LiO8 [C2/m] by r²SCAN+D3(BJ) → formation energy per atom -0.23 eV atom⁻¹
Cd3Mn3S2Se4 [P-3m1] by PET-OMat-S (machine-learned potential) (remark: not the ground state) → formation energy per atom -0.44 eV atom⁻¹
rhombohedral ZnGa4P4S [R3m, rhombohedral] by r2SCAN → formation energy per atom -0.61 eV atom⁻¹
monoclinic K3PbSe3 [C2/m, monoclinic] by r2SCAN → formation energy per atom -1.06 eV atom⁻¹
rhombohedral PdAgC2 [R-3m, rhombohedral] by r2SCAN → formation energy per atom 1.68 eV atom⁻¹
monoclinic SrGdO4 [Cm, monoclinic] by HSE06 → formation energy per atom -2.35 eV atom⁻¹
Ta2Mo2GeSi [P4mm] by LAK → formation energy per atom -0.24 eV atom⁻¹
orthorhombic La4NiAl3 [Pmm2, orthorhombic] by PBEsol → formation energy per atom -0.29 eV atom⁻¹